Task: estimate the DFT (r2SCAN) result for Mn2Pt3Co4 (space group C2/m, monoclinic) (-1.2% biaxial strain in the (001) plane).
Answer: total magnetic moment per atom 1.80 Bohr magnetons per atom

Q: What does BEEF-vdW give for Ti3NbAl8 (space group Cm) (+2% uniaxial strain along [010])?
A: The calculated bandgap energy is 0.00 eV.

Task: estimate the PET-OMat-S (machine-learned potential) result for KCO2H (space group Cmcm, orthorhombic) (+2% biaxial strain in the (100) plane).
Answer: elastic strain energy 1.204 meV atom⁻¹ and average in-plane normal stress (+ tensile, − compressive) 0.633 GPa

Q: What does PET-OMAD-S (machine-learned potential) give for Ga5PAs4 (space group R-3m, rhombohedral)?
A: The heat of formation is -0.05 eV atom⁻¹.

Q: What does DFT (r2SCAN) give for ZnBe3STe3 (space group R3m, rhombohedral)?
A: The heat of formation is -0.58 eV atom⁻¹.

Task: estimate the DFT-LDA result for TaMoTiC3 (space group C2, monoclinic).
Answer: average DOS within approximately ±0.4 eV of the Fermi level 0.401 states/eV per atom

Task: estimate the rVV10 result for C6H4S4 (space group P2_1/c, monoclinic) (at 4.5 GPa) (remark: without LO-TO splitting).
Answer: highest-frequency Γ mode without LO–TO splitting 3172 1/cm

Q: What does SevenNet-l3i5 (machine-learned potential) give for MnFePtNi9 (space group P4mm)?
A: The K0 is 199 GPa.

Task: estimate the DFT (r2SCAN) result for Co2Ag3Cu3 (space group Amm2) (+1.5% shear strain between [010] and [001]).
Answer: total magnetic moment per atom 0.45 Bohr magnetons per atom

Q: What does mBEEF give for MnC18N5H16O4 (space group P-1) (+3% uniaxial strain along [001])?
A: The total magnetic moment per atom is 0.09 Bohr magnetons per atom.

Task: estimate the HSE06+D3(BJ) result for Sn2TaS6 (space group R-3, rhombohedral).
Answer: mean atomic volume 21.3 Å3/atom

Task: estimate the SG4 result for Bi2CuLu (space group P4/nmm, tetragonal) (on the lattice of LuCuSb2).
Answer: average DOS within approximately ±0.2 eV of the Fermi level 0.260 states/eV per atom

Task: estimate the DFT (PBEsol) result for PbTa2 (space group I4/mmm, tetragonal) (remark: without LO-TO splitting).
Answer: highest-frequency Γ mode without LO–TO splitting 162 1/cm

Task: estimate the DFT (PBEsol) result for Na3Ba3Sb2Bi (space group P-62m).
Answer: mean atomic volume 34.8 Å3/atom

Q: What does hybrid DFT (HSE06) give for Ga3InSb3As (space group R3m, rhombohedral) (-3% uniaxial strain along [11-20])?
A: The calculated Eg (direct) is 0.450 eV.

Task: estimate the LAK result for strontium orthogermanate (space group I4/mmm, tetragonal).
Answer: E_onset (α = 10 μm⁻¹) 4.947 eV, optical reflectance for 589 nm light 10.19 %, refractive index at 589 nm 1.938, extinction coefficient at 589 nm 0.000, refractive index at 193 nm 2.359 and extinction coefficient at 193 nm 0.374